Crystal	Symmetry	Theory	Remark	Energy of formation [eV/atom]	experiment
HfNiZn5	P4/mmm	BLYP	doubtful: it includes the strain energy of another functional's geometry	-0.2	-
CaCo3Ti4O12	Im-3	PBE+U	-	-2.8	-
BiPd	P2₁/c	PBEsol	-	-0.3	-
Ba2CaSn3O9	P-3m1	r²SCAN	-	-2.4	-
SrCaZr₂O₆	I4̄2m	WC	doubtful: it includes the strain energy of another functional's geometry	-3.4	-
FePtNi	I4mm	PBE	-	-0.1	-
GaBAsSb	R3m	PET-OMat-S (machine-learned potential)	-	0.1	-
MoMnO₄	Cmmm	rVV10	doubtful: it includes the strain energy of another functional's geometry	-2.0	MoMnO4 (C2/m): formation enthalpy -1192 kJ/mol, or -2.059 eV/atom (298 K)
WMoS₄	P6̄m2	SevenNet-l3i5 (machine-learned potential)	doubtful: it includes the strain energy of another functional's geometry	-0.9	-
BaMn₂B₂O₆	I4/mcm	PBE+U	-	-2.6	-
HFeSe₂	Pnnm	TPSS	doubtful: it includes the strain energy of another functional's geometry	0.0	-
SnSrTi₂O₆	P4mm	r²SCAN	doubtful: it includes the strain energy of another functional's geometry	-2.9	-